Calculated properties

Task: estimate the CCSD(T)//ωB97X-D3(BJ) result for the gas-phase protolysis Co(CH2CHCH2)(CO)3 + H2O2 → Co(OOH)(CO)3 + CH3CHCH2 (remark: the same calculation in ωB97M-V missed its lab check on transition metals' reaction enthalpies; a large T1 diagnostic).
Answer: H(products) − H(reactants) at 298 K 80.1 kJ/mol

Task: estimate the CCSD(T)//ωB97X-D3(BJ) result for the gas-phase ligand exchange Ti(CH3)Cl3 + SiH(CH3)3 → TiH(CH3)Cl2 + SiCl(CH3)3 (remark: not checked against measurements).
Answer: H(products) − H(reactants) at 298 K 83.0 kJ/mol

Q: What does ωB97M-V//ωB97X-D3(BJ) give for the protolytic elimination of CH4 from In(CH3)3 + CH3CH2OH to form In(CH3CH2O)(CH3)2 in the gas phase?
A: The H(products) − H(reactants) at 298 K is -70.7 kJ/mol, the molar Gibbs energy change on reaction at 100 °C and a pressure of 1 bar is -57.3 kJ/mol, the molar Gibbs energy change on reaction at 200 °C and a pressure of 1 bar is -53.3 kJ/mol, the molar Gibbs energy change on reaction at 300 °C and a pressure of 1 bar is -49.2 kJ/mol and the molar Gibbs energy change on reaction at 400 °C and a pressure of 1 bar is -45.0 kJ/mol.

Q: What does PW6B95-D3(BJ)//ωB97X-D3(BJ) give for gas-phase ligand exchange between InF3 and SiCl(CH3)3 to form InClF2 and SiF(CH3)3 (remark: not checked against measurements)?
A: The H(products) − H(reactants) at 298 K is -102.2 kJ/mol.